vdW-DF-C09 predicts that trigonal MoSiC2 [P3m1, #156] (remark: doubtful: it includes the strain energy of another functional's geometry) has an E_f of 0.17 eV per atom.
r²SCAN predicts that W2Ta2Si7Ge [I4mm] has an atomic volume of 14.1 Å³/atom.
GGA-PBEsol predicts that cubic intermetallic TiMo2Al [F-43m, #216] has a density of states within about 0.2 eV of the Fermi energy of 1.068 states/eV per atom, a mean Fermi velocity ⟨v_F⟩ of 2.481 10⁵ m/s, a Hill shear modulus of 46.84 GPa, a Young's modulus E in the Hill approximation of 130.2 GPa, an elastic tensor component C11 of 217.3 GPa and an elastic tensor component C12 of 185.0 GPa.
DFT-LDA gives tetragonal Pb2CuO2F2 [I4/mmm, #139] (cell parameters taken from Ba2CuO2F2) a density of states within about 0.2 eV of the Fermi energy of 0.140 states/eV per atom.
HSE gives monoclinic strontium lead telluride (SrPb5Te6) [C2/m, #12] (P = 3 GPa) a theoretical E_gap of 1.46 eV.
HSE predicts that hexagonal intermetallic YIrAl [P-62m, #189] has a bulk modulus B of 128 GPa.
r²SCAN predicts that face-centered tetragonal In (uniaxially strained by +0.8% along [110]) has an average transverse strain of -0.240 %.
rSCAN gives rhombohedral LiZnSeCl [R3m, #160] a theoretical E_gap of 2.65 eV.